Calculated properties

r²SCAN run on Lu3Ru4Ge13 (Pm-3n) finished: heat of formation = -0.38 eV per atom
r2SCAN+rVV10 run on zinc-blende MnTe finished: heat of formation = -0.54 eV per atom [measured: MnTe (P63/mmc): formation enthalpy = -108.7 kJ/mol, or -0.5633 eV/atom (298 K)]